First-principles data

gas-phase reaction e + Si(NCO) → Si⁺ + NCO + 2e by r2SCAN-D4//ωB97X-D3(BJ) (remark: not checked against measurements) -> thermochemical reaction threshold ΔE(0 K) 12.95 eV
electron-induced cleavage of a free Ru(CO)3(NH3) molecule into neutral Ru(CO)3, the NH3⁺ fragment ion and 2 outgoing electrons by PBE0-D3(BJ)//ωB97X-D3(BJ) (remark: not checked against measurements) -> thermochemical reaction threshold ΔE(0 K) 11.47 eV